formula & symmetry & case & functional & average Si–Si bond length over 3 bonds to the defect Si [angstrom] \\
\hline
4H-SiC & P63mc & Si on C's site next to vanadium (V, which isn't a vacancy) on Si's site, 4H polytype, charge 0, Cs but nearly C3v symmetry & HSE06 at r2SCAN's lattice & 2.184 \\